First-principles data

The reaction O-[C5H13O2Si]* + Hf(MeCp)2Me(OMe) → O-Hf(MeCp)2(OMe)* + [C5H13O2Si]Me* (Hf(MeCp)2Me(OMe) = methoxo(methyl)bis(methylcyclopentadienyl)hafnium) at a full inhibitor layer of trimethoxy(propyl)silane (bound by Si(nPr)(OMe)3 + H* → SiC5H13O2* + CH4O; 2.5 per nm²), less one molecule per cell, on amorphous HfO2 with 6.7 OH/nm² (surface cell area 1.19 nm²) was studied in r²SCAN+rVV10 (remark: not checked against measurements; a spectator ligand has slipped on or left its metal; an unconfirmed saddle; one patch of a glass that a learned potential made), where its transition-state energy (relative to the separated reactants) equals 1.00 eV and its activation barrier (from the adsorbed state) equals 2.11 eV.